TaCuAl2 (P4/mmm) was studied in LAK, where its DOS near E_F (about ±0.2 eV) equals 0.241 states/eV per atom and its avg. Fermi velocity v_F equals 6.823 10⁵ m/s.